First-principles data

According to PBEsol, the band of the bend of SiH bonded to three Si (6 modes per cell) at the reacting site before the step Si-H* + Si(nPr)Cl3 → Si-Si(nPr)Cl2* + HCl on H–Si(100)(2×1) with one Si–H bond per dimer atom (lateral cell size 1.2 nm²) has an ω_harm (intensity-weighted mean) of 581 1/cm.
According to r2SCAN+rVV10, a gain peak (mostly the rock of CH3 bonded to N) in the infrared difference spectrum (after less before, reacting groups only, field normal to the surface, 20 cm-1 line width) of the step O-H* + O-Hf(NEtMe)3* → (O)2Hf(NEtMe)2* + HNEtMe (earlier: Hf(NEtMe)4 binds at O-H and loses NEtMe as HNEtMe) on amorphous SiO2 with 4.1 OH per nm² (1.5 nm² cell) (remark: such values missed their lab check in r2SCAN+rVV10; one small patch, and a learned potential made the glass; the product may have lower forms) has a harmonic frequency of 1250 1/cm.